| formula | space group | system | theory | surface energy [J/m²] |
|---|---|---|---|---|
| GeMoO4 | I41md, No. 109 | (100) slab, terminated by O over GeMoO2 | r2SCAN | 1.07 |